DFT-PBEsol run on AuAg3In4 (P3m1, #156), uniaxially strained by +2.4% along [0001] finished: density of electronic states g(E) within roughly 0.2 eV on either side of the Fermi level = 0.307 states/eV per atom, E(ε) − E(0) = 2.647 meV per atom, uniaxial stress (+ tensile, − compressive) = 1.352 GPa
DFT-PBEsol run on Rb4HCl3 (P4/mmm, #123), -1.5% isotropic strain within the (100) plane (remark: without LO-TO splitting) finished: top zone-centre optical mode = 569 1/cm